{"compound": "the gas-phase ion-pair formation e⁻ + TiCpH3 → TiCpH2⁺ (rearranged) + H⁻ + e⁻", "method": "r2SCAN-D4//ωB97X-D3(BJ)", "remark": "not checked against measurements", "thermochemical threshold at 0 K [eV]": 8.13}
{"compound": "3C-SiC", "system": "Co substituting for Si, defect charge of +1", "method": "DFT-r2SCAN", "Co off-site displacement Δr [angstrom]": 0.00}
{"compound": "Ca/Ti co-doped zinc-blende AlN (16.7% Ca and 16.7% Ti, as fractions of cation sites)", "system": "no applied stress, one SQS realization with cell contents Al32Ca8Ti8N48", "method": "r2SCAN+rVV10", "ECN of N": 3.5, "mean bond distance of N to its bonded neighbours [angstrom]": 1.922}
{"compound": "gas-phase reaction e + Hf(SH)4 → SH⁺ + Hf(SH)3 + 2e", "method": "ωB97M-V//ωB97X-D3(BJ)", "remark": "not checked against measurements", "thermochemical threshold at 0 K [eV]": 14.51}
{"compound": "the gas-phase dissociation SbO2Br⁺ → SbOBr + O⁺", "method": "ωB97M-V//ωB97X-D3(BJ)", "remark": "not checked against measurements", "reaction energy for dissociation at 0 K [eV]": 5.24}
{"compound": "cubic rocksalt (B1) AlN with 8.33% indium substitution on the cation sublattice", "system": "no applied stress, one SQS realization with cell contents Al44In4N48", "method": "HSE06 on r2SCAN+rVV10 geometries", "remark": "the same calculation in r2SCAN+rVV10 missed its lab check", "E − Ewz [meV per formula unit]": 395.3}
{"compound": "cubic ZrN", "space_group": "Fm-3m, No. 225", "system": "Ag diffusion by exchange with a vacancy, Zr-site substitutional–vacancy pair, vacancy also on the Zr site", "method": "DFT-r2SCAN", "remark": "not checked against measurements; activation energies built on it missed their lab check", "activation energy for migration in three dimensions [eV]": 3.34, "maximum saddle-point energy of the dopant-moving jumps, with the lowest dopant–vacancy pair as zero [eV]": 0.48}
{"compound": "H-covered 4H-SiC(0001)", "system": "neutral N atom on Si's site, 0.98 nm² cell", "method": "r2SCAN+rVV10", "remark": "includes a rearrangement of the surface; the dopant has lost some of that site's bonds; charges from the smooth valence density", "Bader charge of the N atom (in the top atomic layer) [e]": -0.99, "Bader charge of the N atom (in the third atomic layer) [e]": -0.75}
{"compound": "the reaction cyclo[CH2CH2CH2CHCH]* → cyclo[CH2CH2CHCHCH]* + H* on Al/Co-terminated CoAl(110)", "method": "harmonic transition-state theory on optB88-vdW//rev-vdW-DF2", "remark": "the same calculation in rev-vdW-DF2 missed its lab check on barriers", "lg(k_fwd/s⁻¹) at 200 °C": 8.5, "lg(k_fwd/s⁻¹) at 300 °C": 9.3, "lg(k_fwd/s⁻¹) at 400 °C": 10.0, "log₁₀(k_−1/s⁻¹), reverse step, per site with θ = 1 for each reacting adsorbate, T = 300 °C": 6.6, "log10 of the reactive sticking coefficient at 300 °C": 0.0}
{"compound": "the reaction cyclo[CCCHCHCH]* → CCHCHCHC* on Si-terminated NiSi2(111)", "method": "harmonic transition-state theory on RPBE//rev-vdW-DF2", "remark": "the surface itself rearranges", "log10 of the reverse rate constant in s⁻¹ at 300 °C": 2.2}
{"compound": "splitting of cyclo[C(CH)CCHCHCH] into cyclo[C(CH)CCCHCH] and atomic hydrogen on silicon-terminated IrSi(011) (all species adsorbed, axes b < a < c)", "method": "r2SCAN+rVV10//rev-vdW-DF2", "remark": "not checked against measurements", "energy of reaction with all species adsorbed separately [eV]": 0.08}
{"compound": "adsorbed Nb[N(CH3)2]5 on the silicon-terminated (10-12) surface of NbSi2", "method": "r2SCAN+rVV10//rev-vdW-DF2", "remark": "the same calculation in rev-vdW-DF2 missed its lab check on binding energies", "adsorption free energy in the harmonic approximation at 200 °C and 10 Pa [eV]": 0.45, "adsorption free energy in the harmonic approximation at 300 °C and 10 Pa [eV]": 0.74, "adsorption free energy in the harmonic approximation at 400 °C and 10 Pa [eV]": 1.03}
{"compound": "tetragonal GeSi3", "space_group": "P-4m2, No. 115", "system": "W substituting for Si, ordered alloy, Wyckoff 1c, site NN: 4 Si, d_avg = 2.36 Å", "method": "r2SCAN with HSE06 band edges", "remark": "a charge may not be stable; this method missed its lab check", "highest thermodynamically stable charge state [e]": 0.00, "lowest stable defect charge state [e]": -1}
{"compound": "oxygen vacancy with 2 incorporated hydrogen atoms near the interface of amorphous HfO2 on amorphous InGaZn4O7", "system": "0.2 Å from interface 1 on the amorphous HfO2 side", "method": "DFT-HSE06", "remark": "one site in one model", "total spin magnetisation in charge state +1 [μB]": 1, "maximum Hirshfeld spin moment on a single atom (H), charge state +1 [μB]": 0.17}
{"compound": "gas-phase silylation reaction MoF5 + Si2H6 → Mo(SiH3)F4 + SiH3F", "method": "transition-state theory with Eckart tunneling on ωB97M-V//ωB97X-D3(BJ)", "remark": "not checked against measurements; part of the path wasn't followed, so the barrier may be higher", "log10 k_HPL at 100 °C (k in cm³/molecule/s)": -19.9, "log10 k_HPL at 200 °C (k in cm³/molecule/s)": -18.9, "log10 k_HPL at 300 °C (k in cm³/molecule/s)": -18.2, "log10 k_HPL at 400 °C (k in cm³/molecule/s)": -17.7}
{"compound": "perovskite CaTiO3 with 2 N for O and 1 O vacancy in 8 formula units", "system": "lowest arrangement found, stress-free, space group P1", "method": "DD-PBE0 on r2SCAN+rVV10 geometries", "remark": "not checked against measurements", "theoretical band gap [eV]": 3.08}
{"compound": "LaScO3 (perovskite)", "system": "epitaxial (111) film, +2% in-plane biaxial strain, P21/c symmetry", "method": "HSE06 on r2SCAN+rVV10 geometries", "remark": "not checked against measurements", "theoretical band gap [eV]": 5.86}
{"compound": "amorphous Al2O3 with 7.2 F/nm²", "system": "reaction Al* + 3 F* + HBr(g) → Al vacancy + AlF2Br(g) + HF(g) at a top Al atom (originally bonded to 2 O and 2 F), simulation cell with a 1.11 nm² cross-section parallel to the surface", "method": "ωB97M-V//r2SCAN+rVV10", "remark": "r2SCAN+rVV10 missed its lab check on which materials etch; one patch of a glass that a learned potential made; the surface is metastable, as it has a lower form", "overall reaction energy per removed atom [eV]": 3.37}
{"compound": "the reaction SiN(C(CH3)(NCH3))(CH3)* → Me-amd* + Si* on Co/Si-terminated CoSi(100)", "system": "Me-amd: N,N'-dimethylacetamidinate", "method": "rev-vdW-DF2", "remark": "this method missed its lab check; no saddle, as the path falls straight to the products", "peak energy of the proposed reaction pathway with respect to the adsorbed reactant [eV]": 0.09}
{"compound": "Co(CO)3(NO)* → Co(CO)2(NO)* + CO* on Si/CoSi2(111) (Si-terminated substrate, 16.1 added Si/nm²)", "system": "1.12 nm² of surface per periodic cell", "method": "RPBE//rev-vdW-DF2", "remark": "this method puts whole depositions too far uphill", "energy of reaction with all species adsorbed separately [eV]": 0.37}
{"compound": "gaseous SiBr2", "system": "10 Pa mixed with 100 Pa of N2", "method": "unimolecular rate theory on ωB97M(2)//PBE0-D3(BJ)", "remark": "the same calculation in ωB97M-V missed its lab check on main-group rates", "log10 of the upper-bound overall first-order rate of one-step unimolecular decomposition in s⁻¹ at 100 °C": -40.3, "log10 of the upper-bound overall first-order rate of one-step unimolecular decomposition in s⁻¹ at 200 °C": -29.8, "log10 of the upper-bound overall first-order rate of one-step unimolecular decomposition in s⁻¹ at 300 °C": -23.0, "log10 of the upper-bound overall first-order rate of one-step unimolecular decomposition in s⁻¹ at 400 °C": -18.2}
{"compound": "aqueous conversion of [Bi(C3H4N2)(OH)(H2O)5]²⁺ (distorted pentagonal bipyramidal, singlet, ligand bound by 1 ring N, protonated at ring N) to [Bi(C3H4N2)(OH)(H2O)3]²⁺ (square pyramidal, singlet, ligand bound by 1 ring N, protonated at ring N)", "system": "balanced by liquid water; ligand, in any protonation state: imidazole", "method": "LC-ωPBE-D3(BJ)/SMD//B3LYP-D4 with no outer waters", "remark": "not checked against measurements", "ΔG° at 25 °C [kJ/mol]": -19.8}
{"compound": "O-transfer step from adsorbed MoOF to the Mo(321) surface, MoOF* → MoF* + O*", "method": "rev-vdW-DF2", "d(Mo–O) at the transition state for the bond being cleaved [angstrom]": 2.39, "imaginary frequency of the transition state (magnitude, rigid slab) [1/cm]": 129, "transition-state net Bader charge of the adsorbate [e]": -0.97, "ΔZPE‡ (forward) [eV]": -0.03}
{"compound": "second transition state in the aqueous cleavage of the Si-Ge bond of Si(GeH3)(OH)2-GeH3 (a cluster model of SiGe) by water (helped by ethylenediamine)", "system": "3 further explicit waters, etchant at 1 mol/L, associative path; at this point: Si-Ge breaks and H transfer", "method": "ωB97M-V/SMD//B3LYP-D4", "Wiberg bond index (WBI) for the Si-Ge bond to the departing group": 0.32, "intrinsic atomic orbital partial charge on the central silicon atom [e]": 1.44, "intrinsic atomic orbital (IAO) charge of the departing germanium [e]": -0.28}
{"compound": "Si", "space_group": "Fd-3m", "system": "ordered alloy with Zn on 1 of 16 Si sites, neutral Si15Zn cell of symmetry F-43m, in tension along [111], other stresses relaxed", "method": "DFT-r2SCAN", "strain energy at 1% tensile strain [meV atom⁻¹]": 0.9, "strain energy at 2.5% tensile strain [meV atom⁻¹]": 5.1, "strain energy at 5% tensile strain [meV atom⁻¹]": 18.8, "strain energy at 7.5% tensile strain [meV atom⁻¹]": 42.1, "strain energy at 10% tensile strain [meV atom⁻¹]": 75.9, "strain energy at 12.5% tensile strain [meV atom⁻¹]": 119.2}
{"compound": "pair of bare Cu(111) and, as its reference, amorphous HfO2 with 6.7 OH/nm²", "system": "initial uptake of MoO2Cl2 after the inhibitor butylphosphonic acid (100 Pa; a layer with a one-molecule gap in each cell wherever it stays), p_precursor = 10 Pa", "method": "transition-state theory on rev-vdW-DF2//r2SCAN+rVV10 (no better than guessing on published processes)", "remark": "this method missed its lab check on sticking probabilities; first steps on ideal surfaces, not a film's selectivity; one patch of a glass that a learned potential made; the limits are for a further step that takes 1 s or no time; this approach missed its lab check on selectivity; uptake on Cu(111) is rough; uptake on HfO2 is rough", "lower limit of the common logarithm of the Cu(111)-to-HfO2 uptake-rate ratio at 250 °C": -11.0, "lower limit of the common logarithm of the Cu(111)-to-HfO2 uptake-rate ratio at 400 °C": -11.4, "lower limit of the common logarithm of the Cu(111)-to-HfO2 uptake-rate ratio at 550 °C": -7.5, "upper bound for the uptake rate on Cu(111) relative to that on HfO2, as log10, at 250 °C": -3.5, "upper bound for the uptake rate on Cu(111) relative to that on HfO2, as log10, at 400 °C": -2.6, "upper bound for the uptake rate on Cu(111) relative to that on HfO2, as log10, at 550 °C": 4.4}
{"compound": "amorphous ternary oxide containing indium and gallium in a mole ratio of 1 to 5", "system": "O atom (bonded to 2 In and 2 Ga; 3.15 Å from the defect) at an O vacancy holding one H (charge +1; as H on metal; the missing O was bonded to 3 Ga; nearest metals Ga at 1.8 Å, Ga at 2.2 Å, Ga at 2.3 Å, Ga at 2.8 Å and Ga at 3.4 Å)", "method": "LAK on r2SCAN geometries", "remark": "such values missed their lab check; a learned potential made the glass", "C_Q(¹⁷O) [MHz]": -1.85}
{"compound": "SiHCl3 on O-precovered Ru(0001) (quarter monolayer, hcp hollows, 2×2 periodicity)", "system": "coverage 0.99 per nm², reacted: split into SiCl2 (on O and Ru), H (on Ru) and Cl (on Ru), 1 Si-H and 1 Si-Cl bonds opened", "method": "rev-vdW-DF2", "remark": "not checked against measurements", "reactive adsorption energy from the gas (negative if exothermic) [eV]": -2.68}
{"compound": "amorphous In-Ga-Zn oxide (In:Ga:Zn = 5:1:6)", "system": "O atom (neighbours Zn at 1.99 Å (which has 4 O), In at 2.22 Å (6 O), In at 2.22 Å (3 O), In at 2.27 Å (5 O); 3.18 Å from the defect) at an O vacancy (charge +1; the missing O was bonded to 1 In and 3 Zn; nearest metals In at 2.0 Å, Zn at 2.4 Å, Zn at 2.5 Å, Zn at 2.7 Å and Zn at 3.7 Å)", "method": "DFT-r2SCAN", "remark": "not checked against measurements; a learned potential made the glass; this form is never the stable one in HSE06", "one-third of the trace of the ¹⁷O hyperfine tensor [MHz]": -36.1, "¹⁷O hyperfine coupling Axx (smallest-magnitude principal value) [MHz]": -25.6, "intermediate-magnitude principal value of the ¹⁷O hyperfine tensor [MHz]": -25.8, "principal ¹⁷O hyperfine coupling constant of largest magnitude [MHz]": -56.9}
{"compound": "the gas-phase addition VOCl3 + BH3 → VH(BH2O)Cl3", "method": "ωB97X-D3(BJ)", "ΔS_rxn at 298 K and 1 bar [J/(mol K)]": -121.0, "vibrational zero-point term in ΔrH [kJ/mol]": 8.5}
{"compound": "diamond-cubic Ge", "space_group": "Fd-3m", "system": "C on Ge's site next to a vacancy of Ge, net spin 2 μB at charge -2 and 1 μB at charge -3", "method": "HISS", "remark": "the spin is unsure", "total mass-weighted distortion ΔQ (-2/-3) [amu^½ Å]": 2.76, "largest atomic displacement between the -2 and -3 charge states [angstrom]": 0.18}
{"compound": "substitutional Al (Si site, 2.6 Å deep) in Si-terminated RhSi(011) (MnP prototype)", "system": "lattice constants ordered b < a < c", "method": "rev-vdW-DF2", "Al height above the topmost atoms of the clean surface [angstrom]": -2.47, "Al off-centering distance [angstrom]": 0.10, "r(Al–nearest Rh) [angstrom]": 2.44, "r(Al–nearest Si) [angstrom]": 2.70, "net charge on aluminum (Bader partitioning) [e]": 1.91, "maximal displacement magnitude among host atoms [angstrom]": 0.19}